Simulation summary

Cu5SnO4(BO3)2 [P21/c] was studied in DFT (r2SCAN), where its magnetic moment equals 0.1 μ_B/atom.

Within DFT (r2SCAN), NiSiAsP<sub>2</sub> [Cm, No. 8] is found to have a number of electrons in occupied 4p states per As atom of 3.4, an occupied As 4p band centre relative to E<sub>F</sub> of -4.41 eV, a number of electrons in occupied 3p states per P atom of 3.5 and an occupied P 3p band centre relative to E<sub>F</sub> of -4.94 eV.

Within DFT (r2SCAN), LaIr3AuB [P6/mmm] is found to have a number of electrons in occupied 5d states per La atom of 2.1, an occupied La 5d band centre relative to E<sub>F</sub> of -3.11 eV, a number of electrons in occupied 4f states per La atom of 0.2, an occupied La 4f band centre relative to E<sub>F</sub> of -1.99 eV, a number of electrons in occupied 5d states per Ir atom of 7.9 and an occupied Ir 5d band centre relative to E<sub>F</sub> of -2.75 eV.

Within DFT (r2SCAN), Sc<sub>3</sub>AlB<sub>4</sub> [Pmmm, No. 47] is found to have a Fermi-level density of states of 0.26 per eV per atom.

YTiGe [P4/nmm, No. 129] was studied in DFT (r2SCAN), where its magnetic moment at the Y site equals -0.17 Bohr magnetons and its magnetic moment at the Ti site equals 0.75 Bohr magnetons.

Within r²SCAN+rVV10, Sr2LaInTe4 [P2/m] is found to have a rate of change of the band gap with pressure of -129 meV/GPa, a calculated band-gap deformation potential dE_g/d ln V of 4.65 eV, a calculated logarithmic volume derivative of the minimum direct bandgap of 4.05 eV and a bulk modulus under hydrostatic loading of 36.2 GPa.

Within DFT (r2SCAN), Nb<sub>5</sub>Cr<sub>4</sub>Al [P4/mmm, No. 123] is found to have a minimum Nb–Cr interatomic distance of 2.62 angstrom and a minimum Nb–Al interatomic distance of 2.80 angstrom.

β-NaSn was studied in DFT (r2SCAN), where its m<sub>e</sub>* (DOS) equals 1.6 m0, its N<sub>c</sub> at 300 K equals 5.1e+19 cm^-3, its energy distance from the lowest conduction band to the next equals 0.00 eV, its hole effective mass equals 0.26 m0, its hole density-of-states effective mass equals 0.40 m0 and its effective DOS N<sub>v</sub> (T = 300 K) equals 6.2e+18 cm^-3.

Within r²SCAN+rVV10, LiSb<sub>2</sub>F<sub>7</sub> [Pnma, No. 62] is found to have a magnitude of e²qQ/h at the Sb site of 473 MHz and a highest Sb NQR frequency of 142 MHz.

AgCdSb [F-43m, No. 216] was studied in hybrid DFT (HSE06), where its calculated bandgap equals 0.0 eV.

Ba2CuIrO6 [I4/mmm] was studied in r²SCAN+U, where its magnitude of e²qQ/h at the Cu site equals 113 MHz and its highest Cu NQR frequency equals 56.3 MHz.

Within r²SCAN+U, TlPu(AsO<sub>4</sub>)<sub>2</sub> [C2/m, No. 12] is found to have a minimum As–O interatomic distance of 1.63 angstrom, a minimum Pu–O interatomic distance of 2.10 angstrom and a minimum Tl–O interatomic distance of 2.86 angstrom.

Within r²SCAN+rVV10, Ca<sub>3</sub>GeSe<sub>4</sub> [Pmm2, No. 25] is found to have a minimum Ge–Se interatomic distance of 2.65 angstrom and a minimum Ca–Se interatomic distance of 2.92 angstrom.

Within DFT (r2SCAN), MnIr3 [Pm-3m] is found to have a bulk elastic modulus of 287 GPa.

TaOBrCl<sub>2</sub> [C2/m, No. 12] was studied in r²SCAN+rVV10, where its mean atoms-in-molecules (AIM) charge on Ta equals 2.71 e, its mean atoms-in-molecules (AIM) charge on O equals -1.17 e, its mean atoms-in-molecules (AIM) charge on Br equals -0.42 e and its mean atoms-in-molecules (AIM) charge on Cl equals -0.56 e.

Within DFT (r2SCAN), LaRhIn [C2/m, No. 12] is found to have a number of electrons in occupied 5d states per La atom of 2.1, an occupied La 5d band centre relative to E<sub>F</sub> of -2.33 eV, a number of electrons in occupied 4f states per La atom of 0.2, an occupied La 4f band centre relative to E<sub>F</sub> of -1.75 eV, a number of electrons in occupied 4d states per Rh atom of 8.3 and an occupied Rh 4d band centre relative to E<sub>F</sub> of -2.43 eV.

Ag3SiSe4 [I-42m] was studied in r²SCAN+rVV10, where its imaginary part of the interband dielectric function at 3 eV equals 2.5 and its imaginary part of the interband dielectric function at 5 eV equals 8.8.

Nb<sub>2</sub>PSe<sub>10</sub> [P2<sub>1</sub>2<sub>1</sub>2, No. 18] was studied in r²SCAN+rVV10, where its calculated bandgap equals 1.0 eV.

Cs<sub>2</sub>Pb<sub>2</sub>ICl<sub>5</sub> [Amm2, No. 38] was studied in r²SCAN shifted to the HSE06 gap + spin-orbit coupling, where its calculated energy difference ΔE (absorption onset minus band gap) equals 0.07 eV, its energy at which direct absorption first reaches 10 per micrometre equals 2.86 eV, its direct contribution to the absorption coefficient at 589 nm equals 3.1 per μm and its ideal solar conversion efficiency of a 0.5 micron thick PV cell without phonon-assisted absorption equals 25.8 %.

CuMg<sub>14</sub>FeO<sub>16</sub> [Pmmm, No. 47] was studied in r²SCAN+U, where its Cu-3d N(E<sub>F</sub>) per eV per Cu atom equals 1.15, its Fe-3d N(E<sub>F</sub>) per eV per Fe atom equals 1.24 and its O-2p N(E<sub>F</sub>) per eV per O atom equals 0.049.

Np<sub>2</sub>ZrS<sub>6</sub> [C2/m, No. 12] was studied in r²SCAN+rVV10, where its effective hole mass along a direction tilted 3° from the normal to the a–b plane equals 1.7 m0, its hole effective mass along the b axis equals 3.5 m0 and its hole effective mass at 3° from the a axis equals 12 m0.

Within DFT (r2SCAN), Ca2Pd3CuGe4 [P-4m2] (remark: metallic, and in good metals electrons carry most of the heat) is found to have a bulk/shear modulus ratio of 3.80, a longitudinal sound velocity v<sub>L</sub> of 4.39 km/s, a shear wave velocity of 1.94 km/s, an average elastic wave velocity v<sub>m</sub> of 2.19 km/s, a θ<sub>D</sub> of 246 K and a minimum lattice thermal conductivity of 0.66 W m⁻¹ K⁻¹.

Na4HgBr4 [I4/m] was studied in hybrid DFT (HSE06), where its calculated bandgap equals 4.9 eV.

B6O [R-3m] was studied in r²SCAN shifted to the HSE06 gap, where its long-wavelength index of refraction equals 2.37, its ε<sub>∞</sub> equals 5.62, its RI at 589 nm equals 2.43, its optical anisotropy Δn in the long-wavelength limit equals 0.099, its double refraction for 589 nm light equals 0.119 and its Abbe's number equals 32.